Task: estimate the DFT-LDA result for MnP-type NiSi [Pnma] (+2% biaxial strain in the (100) plane) (remark: doubtful).
Answer: E$_{strain}$ 8.520 meV atom⁻¹